Task: estimate the DD-r2SCAN result for Ni substituting for Si (Ni$_{\mathrm{Si}}$) in orthorhombic disilicon dinitride oxide (Cmc2$_{1}$) (most favourable atomic arrangement for each defect charge) (remark: the spin is unsure; the supercell may bias an open shell's anisotropy; not checked against measurements).
Answer: lowest principal value of the elastic dipole (positive if it expands the crystal) (charge 0) 4.1 eV, middle principal value of the elastic dipole (positive if it expands the crystal) (charge 0) 7.2 eV and highest principal value of the elastic dipole (positive if it expands the crystal) (charge 0) 9.3 eV

Task: estimate the transition-state theory on r2SCAN+rVV10 result for the reaction N-H* + N-AlMe(OiPr)* → (N)2Al(OiPr)* + CH4 (later ligand exchange; following N-H* + AlMe2(OiPr) → N-AlMe(OiPr)* + CH4; the grafted Al is bonded to one N and one NH2 of the surface) on AlN(10-10), with one NH2 on each top Al and one H on each top N (0.93 nm² cell) (remark: this method missed its lab check on barriers; may be largely strain).
Answer: log10 of the rate constant of crossing the barrier in s⁻¹ (100 °C) -7.3, log10 of the rate constant of crossing the barrier in s⁻¹ (200 °C) -3.0, log10 of the rate constant of crossing the barrier in s⁻¹ (300 °C) -0.3 and log10 of the rate constant of crossing the barrier in s⁻¹ (400 °C) 1.6

Task: estimate the DFT-r2SCAN result for an In atom (bonded to 6 O; 3.94 Å from the defect) at interstitial H (charge -1; as H on metal; nearest metals Ga at 1.6 Å, In at 2.1 Å, Ga at 2.9 Å, Ga at 3.3 Å and Ga at 3.7 Å) in amorphous In-Ga-Zn oxide (In:Ga:Zn = 2:1:1) (remark: such values missed their lab check, which had only other elements; a learned potential made the glass; usually not the lowest form at this charge; includes a lasting rearrangement of the glass).
Answer: quadrupole coupling C_Q of ¹¹⁵In -295 MHz and field-gradient asymmetry η 0.28

Task: estimate the RPBE//r2SCAN+rVV10 result for the ligand transfer O* + Htfac → O-H* + tfac* (tfac = trifluoroacetylacetonate), which hands tfac to a top Si atom (originally bonded to 4 O) on a-SiO$_{2}$ with 1.4 free OH/nm² (1.45 nm² surface cell) (remark: not checked against measurements; one patch of a glass that a learned potential made; other bonds change too; the site is in a strained three-membered ring; the surface is metastable, as it has a lower form).
Answer: reverse barrier 1.21 eV

Task: estimate the r2SCAN+rVV10 result for the reaction Hf(NMe2)* + F* + HNMe2(g) → Hf(NMe2)2* + HF(g) at a top Hf atom (originally bonded to 5 F and 1 O) on amorphous HfO2 with 6.7 F per nm² (1.19 nm² cell) (remark: not checked against measurements; one patch of a glass that a learned potential made; the surface is metastable, as it has a lower form).
Answer: reaction energy of the ligand's uptake 0.80 eV

Task: estimate the r2SCAN ΔSCF on r2SCAN+rVV10 geometries result for a Ti atom (in C6H18N3Ti; bonded to 3 N, and to 2 Mo of the surface) of the adsorbed product of the step Ti(NMe2)4 → Ti(NMe2)3* + NMe2* on bare Mo(110) (coverage 0.89 per nm²) (remark: its lab check passed, but had no case like this; its calibration, in a metal, may not carry over; the product may have lower forms; less sure for a transition metal in a compound).
Answer: core-level Ti 2p3/2 binding energy (from the Fermi level, calibrated to one measured line) 454.41 eV

Task: estimate the HSE06 on r2SCAN geometries result for a Zn atom (bonded to 5 O; to 4 O without the defect; 2.76 Å from the defect) at interstitial H (charge +1; as a hydroxyl; nearest metals Ga at 2.3 Å, Zn at 2.6 Å, Zn at 2.8 Å, Ga at 3.3 Å and In at 3.5 Å) in amorphous InGaZnO4 of low density (5.24 g/cm³) (remark: such values missed their lab check; a learned potential made the glass).
Answer: quadrupole coupling C_Q of ⁶⁷Zn 9.0 MHz

Task: estimate the PBEsol on r2SCAN geometries result for the recoil ejection of O from the surface of bare wurtzite ZnO(10-10) (1.34 nm² slab at 0 K, outermost O launched along the outward normal, 3 bonds to substrate Zn) (remark: not checked against measurements).
Answer: frozen-atom removal energy (to take neutral O far away with every atom frozen) 6.48 eV

Q: What does PBEsol on r2SCAN geometries give for Pt diffusion by exchange with a vacancy in cubic hafnium mononitride (Fm$\bar{3}$m) (occupying the N lattice site, associated with a missing N atom) (remark: the same calculation in r2SCAN missed its lab check)?
A: The activation energy of diffusion at a fixed vacancy concentration is 3.42 eV.

Task: estimate the LC-ωPBE-D3(BJ)/SMD//B3LYP-D4 with no outer waters result for the binding of neutral C$_{2}$H$_{4}$O$_{2}$ to [Zr(C$_{2}$H$_{3}$O$_{2}$)(OH)$_{3}$(H$_{2}$O)$_{2}$] in water yielding [Zr(C$_{2}$H$_{3}$O$_{2}$)$_{2}$(OH)$_{2}$(H$_{2}$O)] and 2 H$_{2}$O (ligand, in any protonation state: acetate) (remark: not checked against measurements, and ωB97M-V/SMD's mean absolute error on binding constants is 8.1 log units).
Answer: log10 of the equilibrium constant at 25 °C 4.2

Q: What does DFT-r2SCAN give for N-doped monoclinic ZrO$_{2}$ (P21/c) with N on 6.25% of anion sites and charge-compensating vacancies on 3.12% of O sites (relaxed lattice, Zr$_{32}$O$_{58}$N$_{4}$ simulation cell) (remark: not checked against measurements; the polar phase is strongly distorted; a more distorted form of the stress-free polar phase is lower)?
A: The energy relative to the polar Pca21 phase is -70.9 meV per formula unit.

Task: estimate the rev-vdW-DF2 result for an ordered monolayer of the alkyne C20H38 (R-C≡CH → RCC* + ½ H2, R = octadecyl) on pristine Cu(100) (remark: not checked against measurements; a small difference, which magnifies errors).
Answer: reaction energy per added molecule (on going from 3.94 to 4.51 per nm², negative if favourable) -1.8 eV and reaction energy per added molecule (on going from 4.51 to 5.26 per nm², negative if favourable) -2.5 eV